First-principles data

RPBE + Boltzmann transport run on tetragonal CaNi2Ge2 [I4/mmm, no. 139] (remark: the same calculation in r2SCAN missed its lab check) finished: ρa(373 K), phonon-limited = 27.6 uOhm cm, c-axis phonon-limited resistivity at 373 K = 23.6 uOhm cm, direction-averaged phonon-limited resistivity at 373 K = 26.1 uOhm cm